monoclinic BiWVO6 [C2/m] by r²SCAN => magnetic moment 0.2 μB per atom
Cu2As2O7 [C2/m] by PBEsol (remark: not the ground state) => magnetic moment 0.2 μB per atom
SrMn2Nb2O9 [Cmc21] by r²SCAN => magnetic moment 0.6 μB per atom
half-Heusler IrMnSb by WC => magnetic moment 1.0 μB per atom; vs expt.: saturation moment per atom = 1.27 μB (C1_b half-Heusler)
monoclinic VSn2S2Se4 [Cm] by PBE+D3(BJ) => magnetic moment 0.1 μB per atom
Sr2FeOsO6 [I4/mmm] by r²SCAN (remark: doubtful) => magnetic moment 0.8 μB per atom
hexagonal ordered MnS0.5Te0.5 [P-6m2] by r²SCAN+rVV10 => magnetic moment 0.0 μB per atom
hexagonal LaFeNi4 [P-6m2], +2.25% (0001) biaxial strain by RPBE => magnetic moment 0.6 μB per atom
L10 MnGa [P4/mmm], ferromagnetic by PBEsol => magnetic moment 1.2 μB per atom
orthorhombic CsCrFe4O7 [Cmc21] by PBE+U => magnetic moment 0.2 μB per atom
orthorhombic Rb4Cu3FeF12 [Amm2] by PBE+U => magnetic moment 0.2 μB per atom
tetragonal Cu2CoSiS4 [I-42m], (001)-plane biaxial strain: +1.6%, cell clamped out of plane by optB88-vdW => magnetic moment 0.0 μB per atom